{"formula": "tetragonal Ti-V-Co compound Ti2V2Co", "sg": "I4/mmm, tetragonal", "xc": "r²SCAN", "Vzz(Ti) [×10²¹ V/m²]": -0.58, "electric field gradient asymmetry η at the titanium nucleus": 0.00, "magnitude of e²qQ/h at the Ti site [MHz]": 3.46, "highest-frequency Ti NQR line [MHz]": 0.741, "Vzz(V) [×10²¹ V/m²]": 3.27, "electric field gradient asymmetry η at the vanadium nucleus": 0.00}
{"formula": "tetragonal barium molybdenum oxide (BaMoO3)", "sg": "P4/mmm, tetragonal", "xc": "r2SCAN+U", "Vzz(Ba) [×10²¹ V/m²]": -3.45, "electric field gradient asymmetry η at the barium nucleus": 0.00, "magnitude of e²qQ/h at the Ba site [MHz]": 19.7, "highest-frequency Ba NQR line [MHz]": 9.85, "Vzz(Mo) [×10²¹ V/m²]": 2.62, "electric field gradient asymmetry η at the molybdenum nucleus": 0.00}
{"formula": "hexagonal strontium niobium sulfide (SrNb3S6)", "sg": "P63/mcm, hexagonal", "xc": "r²SCAN", "Vzz(Sr) [×10²¹ V/m²]": -7.45, "electric field gradient asymmetry η at the strontium nucleus": 0.00, "magnitude of e²qQ/h at the Sr site [MHz]": 54.9, "highest-frequency Sr NQR line [MHz]": 9.16, "Vzz(S) [×10²¹ V/m²]": -2.43, "electric field gradient asymmetry η at the sulfur nucleus": 0.24}
{"formula": "tetragonal zinc beryllium selenide (ZnBeSe2)", "sg": "I-42d, tetragonal", "xc": "r²SCAN", "Vzz(Zn) [×10²¹ V/m²]": 1.10, "electric field gradient asymmetry η at the zinc nucleus": 0.00, "magnitude of e²qQ/h at the Zn site [MHz]": 3.26, "highest-frequency Zn NQR line [MHz]": 0.977, "Vzz(Be) [×10²¹ V/m²]": -0.032, "electric field gradient asymmetry η at the beryllium nucleus": 0.00}
{"formula": "CdCrSnS4", "sg": "Imma", "xc": "r²SCAN", "Vzz(Cd) [×10²¹ V/m²]": 3.94, "electric field gradient asymmetry η at the cadmium nucleus": 0.04, "Vzz(Cr) [×10²¹ V/m²]": -1.98, "electric field gradient asymmetry η at the chromium nucleus": 0.57, "magnitude of e²qQ/h at the Cr site [MHz]": 7.17, "highest-frequency Cr NQR line [MHz]": 3.77}
{"formula": "orthorhombic lithium copper niobium sulfide (Li2CuNbS4)", "sg": "Pmn21, orthorhombic", "xc": "r²SCAN", "Vzz(Li) [×10²¹ V/m²]": -0.035, "electric field gradient asymmetry η at the lithium nucleus": 0.93, "magnitude of e²qQ/h at the Li site [MHz]": 0.034, "highest-frequency Li NQR line [MHz]": 0.019, "Vzz(Cu) [×10²¹ V/m²]": 1.81, "electric field gradient asymmetry η at the copper nucleus": 0.09}
{"formula": "tetragonal La-Zr-Zn compound LaZrZn2", "sg": "P4/mmm, tetragonal", "xc": "r²SCAN", "Vzz(La) [×10²¹ V/m²]": -14.5, "electric field gradient asymmetry η at the lanthanum nucleus": 0.00, "magnitude of e²qQ/h at the La site [MHz]": 72.2, "highest-frequency La NQR line [MHz]": 15.5, "Vzz(Zr) [×10²¹ V/m²]": 8.93, "electric field gradient asymmetry η at the zirconium nucleus": 0.00}
{"formula": "monoclinic Ba2FeAs2O6", "sg": "C2/m, monoclinic", "xc": "r2SCAN+U", "Vzz(Ba) [×10²¹ V/m²]": 10.3, "electric field gradient asymmetry η at the barium nucleus": 0.35, "magnitude of e²qQ/h at the Ba site [MHz]": 58.8, "highest-frequency Ba NQR line [MHz]": 30.0, "Vzz(Fe) [×10²¹ V/m²]": 16.1, "electric field gradient asymmetry η at the iron nucleus": 0.22}
{"formula": "Sn2TeS", "sg": "R-3m", "xc": "r2SCAN+rVV10", "Vzz(Te) [×10²¹ V/m²]": 8.13, "electric field gradient asymmetry η at the tellurium nucleus": 0.00, "Vzz(S) [×10²¹ V/m²]": -2.76, "electric field gradient asymmetry η at the sulfur nucleus": 0.00, "magnitude of e²qQ/h at the S site [MHz]": 4.64, "highest-frequency S NQR line [MHz]": 2.32}
{"formula": "Hg2CdGeF6", "sg": "C2/m", "xc": "r2SCAN+rVV10", "Vzz(Cd) [×10²¹ V/m²]": -8.49, "electric field gradient asymmetry η at the cadmium nucleus": 0.11, "Vzz(Ge) [×10²¹ V/m²]": -6.25, "electric field gradient asymmetry η at the germanium nucleus": 0.04, "magnitude of e²qQ/h at the Ge site [MHz]": 29.6, "highest-frequency Ge NQR line [MHz]": 4.93}
{"formula": "Ba2RuRhSi2", "sg": "P-4m2", "xc": "r2SCAN+rVV10", "Vzz(Ba) [×10²¹ V/m²]": -7.10, "electric field gradient asymmetry η at the barium nucleus": 0.14, "magnitude of e²qQ/h at the Ba site [MHz]": 40.5, "highest-frequency Ba NQR line [MHz]": 20.3, "Vzz(Ru) [×10²¹ V/m²]": 5.33, "electric field gradient asymmetry η at the ruthenium nucleus": 0.00}
{"formula": "monoclinic sodium magnesium hafnium oxide (Na2MgHfO4)", "sg": "P2/m, monoclinic", "xc": "r²SCAN", "Vzz(Mg) [×10²¹ V/m²]": 0.97, "electric field gradient asymmetry η at the magnesium nucleus": 0.55, "magnitude of e²qQ/h at the Mg site [MHz]": 4.65, "highest-frequency Mg NQR line [MHz]": 1.32, "Vzz(Hf) [×10²¹ V/m²]": -21.9, "electric field gradient asymmetry η at the hafnium nucleus": 0.97}
{"formula": "trigonal indium zirconium telluride (InZrTe2)", "sg": "P-3m1, trigonal", "xc": "r2SCAN+rVV10", "Vzz(In) [×10²¹ V/m²]": 0.62, "electric field gradient asymmetry η at the indium nucleus": 0.00, "magnitude of e²qQ/h at the In site [MHz]": 11.7, "highest-frequency In NQR line [MHz]": 1.94, "Vzz(Zr) [×10²¹ V/m²]": -3.35, "electric field gradient asymmetry η at the zirconium nucleus": 0.00}
{"formula": "orthorhombic Hf-Pd-Pt compound Hf2PdPt", "sg": "Amm2, orthorhombic", "xc": "r²SCAN", "Vzz(Pd) [×10²¹ V/m²]": 11.8, "electric field gradient asymmetry η at the palladium nucleus": 0.42, "magnitude of e²qQ/h at the Pd site [MHz]": 188, "highest-frequency Pd NQR line [MHz]": 54.5}
{"formula": "monoclinic calcium tungsten nitride (CaWN3)", "sg": "C2/m, monoclinic", "xc": "r²SCAN", "Vzz(Ca) [×10²¹ V/m²]": 4.03, "electric field gradient asymmetry η at the calcium nucleus": 0.19, "magnitude of e²qQ/h at the Ca site [MHz]": 3.97, "highest-frequency Ca NQR line [MHz]": 0.848, "Vzz(W) [×10²¹ V/m²]": 29.5, "electric field gradient asymmetry η at the tungsten nucleus": 0.27}
{"formula": "RaAcAgS3", "sg": "C2/m", "xc": "r2SCAN+rVV10", "Vzz(Ag) [×10²¹ V/m²]": -4.70, "electric field gradient asymmetry η at the silver nucleus": 0.76, "Vzz(Ra) [×10²¹ V/m²]": -10.7, "electric field gradient asymmetry η at the radium nucleus": 0.68, "Vzz(Ac) [×10²¹ V/m²]": 7.66, "electric field gradient asymmetry η at the actinium nucleus": 0.65}